DFT results

The neutral point defect V(Pd) (site 3 of 3) in Mg₆Pd₅Sn in C2/m, no. 12 (24-atom cell, chemical potentials of the pure elements) was studied in r2SCAN meta-GGA, where its formation energy equals 1.40 eV.
A neutral P vacancy in Ca5P3H in P63/mcm (36-atom cell, from the pure elements) was studied in HSE06 hybrid DFT (remark: doubtful: it includes the strain energy of another functional's geometry), where its formation energy equals 4.55 eV.
Within DFT-LDA, the point defect Au(Cu) in Ti₂CuAl₃ in P3m1, no. 156 (sublattice concentration 1/4) (remark: doubtful: it includes the strain energy of another functional's geometry) is found to have a substitution energy of -0.87 eV.
Substitutional B on the Zn site in wurtzstannite ZnCu2SiSe4 (substituted fraction x = 1/4) was studied in DFT (PBEsol), where its calculated gap between filled and empty levels equals 0.000 eV.
Within N12, NbPt₉Zn₂ in P4/mmm, no. 123 is found to have a density of states within about 0.4 eV of the Fermi level of 0.638 states/eV per atom.
The point defect Pb(Sn) (site 4 of 4) in Ag₉Cu₃Sn₄ in Pm, no. 6 (sublattice concentration 1/8) was studied in PET-OMAD-S (machine-learned potential), where its substitution energy equals 0.55 eV.
Ba₃In₂WO₉ in P3̄m1, no. 164 was studied in r2SCAN meta-GGA, where its calculated widest gap near the Fermi level equals 2.852 eV and its calculated gap between filled and empty levels equals 2.852 eV.
Within r2SCAN meta-GGA, the neutral point defect Pt(Te) in Ti₆PtTe₂ in P6̄2m, no. 189 (27-atom host supercell) is found to have a mean outward shift of the defect site's first shell of neighbours of -0.067 Å and a largest shift of a host atom of 0.106 Å.